First-principles data

Ba$_5$ZnI$_4$ (#87) | r²SCAN+rVV10 | states at the Fermi level: 0.61 per eV per atom
CrAm6Si2S14 (P3) | r²SCAN | states at the Fermi level: 0.46 per eV per atom
Fe2Ni2Pd2Pt (C2/m) | r²SCAN | states at the Fermi level: 0.71 per eV per atom
Co2GeP (P21/c) | r²SCAN | states at the Fermi level: 0.17 per eV per atom